First-principles data

Q: What does r2SCAN meta-GGA give for TiPd3In2 (space group Cmmm)?
A: The volume is 16.9 Å³/atom.

Q: What does r2SCAN meta-GGA give for Ag₃Zn₃Ga (space group P1̄)?
A: The states at the Fermi level is 0.21 per eV per atom.

Task: estimate the r2SCAN meta-GGA result for Ti₄RuCu (space group P4/mmm).
Answer: absorption of a small sphere in water (400 to 700 nm) 12 μm²/μm³ and absorption of a small sphere in water (700 to 1350 nm) 4.2 μm²/μm³

Task: estimate the r2SCAN meta-GGA result for MgAg3Zn2 (space group P4/mmm).
Answer: interband ε2 (3 eV) 12 and interband ε2 (5 eV) 2.5

Task: estimate the r2SCAN meta-GGA result for CdPd₃O₄ (space group Pm3̄n).
Answer: reflectance (450 nm) 35 %, reflectance (550 nm) 34 %, reflectance (633 nm) 43 % and reflectance (650 nm) 45 %

Task: estimate the r2SCAN+rVV10 result for Sr4SnSe5 (space group I4).
Answer: bulk over shear modulus 1.62, longitudinal sound speed 4.14 km/s, transverse sound speed 2.41 km/s, mean sound speed 2.67 km/s, Debye temperature 256 K and minimum lattice thermal conductivity 0.52 W/(m K)

Task: estimate the r2SCAN meta-GGA result for Na2LiAs2 (space group C2/m).
Answer: volume 21.5 Å³/atom

Q: What does r2SCAN shifted to the HSE06 gap give for RbBa₃SbO₆ (space group R3̄c)?
A: The onset of direct absorption at 1 per μm is 4.48 eV, the computed onset above band gap is 0.21 eV, the onset of direct absorption at 10 per μm is 5.39 eV, the direct absorption at 589 nm is 0.00 per μm and the efficiency of an ideal solar cell 0.5 μm thick by direct absorption is 0.0 %.

Q: What does r2SCAN meta-GGA give for ordered Ta₀.₅Nb₀.₅Mn (space group P4/mmm)?
A: The elastic constant (C11) is 390 GPa, the elastic constant (C12) is 213 GPa, the elastic constant (C13) is 124 GPa, the elastic constant (C33) is 480 GPa, the elastic constant (C44) is 88.7 GPa and the elastic constant (C66) is 178 GPa.

Task: estimate the r2SCAN meta-GGA result for Y₂Pd₃AuGe₄ (space group P4̄m2).
Answer: colour CIELAB (L*) 75, colour CIELAB (a*) 7, colour CIELAB (b*) 6 and colour CIELAB (C*) 9

Q: What does r2SCAN meta-GGA give for Mg₂AgAu₅ (space group I4/mmm)?
A: The mean Bader basin volume (Mg) is 5.7 Å³, the mean Bader basin volume (Ag) is 18.0 Å³ and the mean Bader basin volume (Au) is 21.8 Å³.

Q: What does r2SCAN meta-GGA give for Ir-193 Moessbauer spectrometry of SrIrAl₁₁ (space group C2/m)?
A: The isomer shift against Ir metal (Ir) is 0.25 mm/s.